Computed values

bare Al(111), surface Al atom (bonded to 9 Al, and to P of the adsorbate; 0.2 Å above the adsorbate-free surface's top heavy atom) beside intact adsorbed PH3, coverage 0.91 per nm² | r²SCAN+rVV10 | shortest Al–Al bond: 2.83 angstrom | upper end of the Al–Al bond-length range: 2.93 angstrom | aluminum–phosphorus bond distance to the adsorbate: 2.52 angstrom